DFT results

Calculations on a surface In atom (bonded to 4 O, and to Cl of the adsorbate; 1.2 Å below the adsorbate-free surface's top heavy atom) beside intact adsorbed HfCl4 on clean surface of InGaZnO4 in the amorphous phase (coverage 0.86 per nm²) with r2SCAN+rVV10 (remark: one small patch, and a learned potential made the glass) yield a shortest In–O bond length of 1.97 Å, a longest In–O bond length of 2.32 Å and a length of the In-Cl bond to the adsorbed species of 2.58 Å.